Computed values

At the PBEsol + Landauer transport level, Ru at the Σ9 (114)[1-10] symmetric tilt grain boundary in fcc Rh (substituting for Rh, 0.82 solute atoms per nm²) (remark: the same calculation in r2SCAN missed its lab check on pure metals' clean boundaries; may not be converged) shows a RA_doped − RA_clean of 0.007 fΩ m², a RA product of 0.426 fΩ m², a mean electron reflection probability of 50.1 % and a Landauer conductance per unit area of 1.175 ×10¹⁵ S/m². According to r²SCAN + Landauer transport, B at the grain boundary of a Σ3 (110) twist bicrystal of bcc W (interstitial solute, N/A = 4.69 nm⁻²) (remark: this method missed its lab check on pure metals' clean boundaries; the functionals differ widely on the added resistance; may not be converged) has a RA_doped − RA_clean of 0.22 fΩ m², a RA product of 1.73 fΩ m², a mean electron reflection probability of 58.1 % and a Landauer conductance per unit area of 0.3364 ×10¹⁵ S/m². At the PBEsol + Landauer transport level, the fcc Cu Σ13 (510)[001] symmetric tilt GB with Mg at the boundary (on Cu sites, solute coverage 3.07 atoms/nm²) (remark: the same calculation in r2SCAN missed its lab check on pure metals' clean boundaries; may not be converged) shows a RA_doped − RA_clean of 0.013 fΩ m², a RA product of 0.125 fΩ m², a mean electron reflection probability of 12.4 % and a Landauer conductance per unit area of 0.9928 ×10¹⁵ S/m². At the PBEsol + Landauer transport level, Ni at the symmetric tilt GB in hcp Ru with boundary plane (11-24) and tilt axis [1-100] (on Ru sites, solute coverage 3.1 atoms/nm²) (remark: the same calculation in r2SCAN missed its lab check on pure metals' clean boundaries; may not be converged) shows a RA_doped − RA_clean of 0.017 fΩ m², a RA product of 0.758 fΩ m², a mean electron reflection probability of 57.0 % and a Landauer conductance per unit area of 0.7523 ×10¹⁵ S/m².